Calculated properties

We ran HSE06//r2SCAN+rVV10 on HBr/a-HfO2 (coverage 5.0 nm⁻², clean starting surface) (1.20 nm² cell) (remark: a rebuilt layer, which a real surface needn't reach; one patch of a glass that a learned potential made) and found that its highest occupied level of the slab's upper half (relative to vacuum) is -7.69 eV and its lowest unoccupied level of the slab's upper half (relative to vacuum) is -3.02 eV.

When a rearranged model of free-OH-bearing amorphous SiO2 with HCl adsorbed at an areal density of 4.1 nm⁻² (1.45 nm² cell) is calculated with r2SCAN+rVV10 (remark: a rebuilt layer, which a real surface needn't reach; one patch of a glass that a learned potential made), the highest occupied level of the slab's upper half (relative to vacuum) is -8.30 eV and the lowest unoccupied level of the slab's upper half (relative to vacuum) is -2.09 eV.

We ran r2SCAN+rVV10 on AlN(10-10), with one OH on each top Al and one H on each top N, after adsorbing 6.5 HCl per nm² (0.93 nm² cell) (remark: a rebuilt layer, which a real surface needn't reach; the starting surface has a lower form) and found that its highest occupied level of the slab's upper half (relative to vacuum) is -6.65 eV and its lowest unoccupied level of the slab's upper half (relative to vacuum) is -2.52 eV.